Crystal & System & Functional & Magnetic moment within the fragment of 1 Al and 1 Cl's atomic spheres (at 17.06 fs) [μB] & Magnetic moment within the fragment of 1 Al and 1 Cl's atomic spheres (at 36.17 fs) [μB] & Magnetic moment within the fragment of 1 Al and 1 Cl's atomic spheres (at 57.13 fs) [μB] & Magnetic moment within the fragment of 1 Al and 1 Cl's atomic spheres (at 81.34 fs) [μB] & Magnetic moment within the fragment of 1 Al and 1 Cl's atomic spheres (at 111.74 fs) [μB] & Magnetic moment within the fragment of 1 Al and 1 Cl's atomic spheres (at 145.71 fs) [μB] \\
\hline
initially clean Al(111) with 10.9 Cl atoms added per nm² & recoil ejection of AlCl from the surface, kick along the outward normal to the group fragment of 1 Al and 1 Cl as a whole with ligands that it shared with its neighbours, which has 7 Al-Al and 1 Cl-Al bonds to the surface and whose Al lies 5.66 Å below the highest atom, 0.83 nm² cell at 0 K, one trajectory after a recoil of 3.125 eV & r2SCAN molecular dynamics & 0.00 & 0.00 & 0.00 & 0.00 & 0.00 & 0.00 \\